## ordered Mg₀.₂₅Zn₀.₇₅Se [P-43m, no. 215], substitutional Co on the Zn site, ordered phase of the alloy
DFT-HSE06 results
remark: this method missed its lab check
only stable charge state q: 0.00 e

## ordered ZnSe₀.₂₅S₀.₇₅ [P-43m, no. 215], substitutional Sr on the Zn site, ordered phase of the alloy
DFT-HSE06 results
only stable charge state q: 0.00 e

## galena (lead sulfide), substitutional Te on the S site
DD-RSH-CAM results
remark: this method missed its lab check
only stable charge state q: 0.00 e

## BN [F-43m], interstitial K
DD-RSH-CAM results
remark: a lower state may be missing; the carriers may be the host's own; a further charge may be stable; this method missed its lab check
only stable charge state q: 1 e

## cubic BAs [F-43m], Bi on As's site
DD-RSH-CAM results
only stable charge state q: 0.00 e

## ordered In₀.₅Al₀.₅P [P-4m2, no. 115], substitutional Ga on the In site
DD-RSH-CAM results
only stable charge state q: 0.00 e

## paraguanajuatite (bismuth selenide), substitutional Ce on the Bi site
DD-RSH-CAM results
remark: a further charge may be stable; this method missed its lab check
only stable charge state q: 0.00 e

## ordered GeSe₀.₂₅S₀.₇₅ [P-1, no. 2], substitutional Sr on the Ge site, chemically ordered alloy, 2i site, 3 S neighbors, mean bond length 2.44 Å
r²SCAN+rVV10 with HSE06 band edges results
only stable charge state q: 0.00 e